With BSE on r2SCAN, we obtain for PHF4 in Fmm2, No. 42 a X-ray linear dichroism (XLD) at the phosphorus K edge of 1.59 Mb and a redshift of the first phosphorus K-edge peak from the conduction band onset by the Bethe-Salpeter equation of 6.4 eV.